According to HSE06, a titanium dopant on a tungsten site (Ti(W)) in tetragonal WCo2Si2 (I4/mmm, tetragonal) (1 in 5) (remark: doubtful: the average over energy may be far from the value at the Fermi level itself, and can even change the other way) has a near-Fermi-level density of states (DOS, window half-width ≈ 0.4 eV) of 0.261 states/eV per atom. At the PBEsol level, the (100) facet of tetragonal ordered In0.2Al0.8N (I-4, tetragonal) (14.2 Å film) shows a surface energy γ of 3.5 J/m2. According to CAM-B3LYP, orthorhombic BiLaMgBaO5 (Imm2, orthorhombic) (remark: doubtful: it includes the strain energy of another functional's geometry) has an excess enthalpy over a mechanical mixture of Immm BaMgLa2O5 and Immm BaMgBi2O5 of -8.021 meV/atom. At the PBEsol level, tetragonal RhIr9Mn2 (P4/mmm, tetragonal) shows a near-Fermi-level density of states (DOS, window half-width ≈ 0.4 eV) of 0.980 states/eV per atom, a spin polarisation near the Fermi level of 14.07 % and a largest local magnetic moment (spin contribution) of 2.091 μB.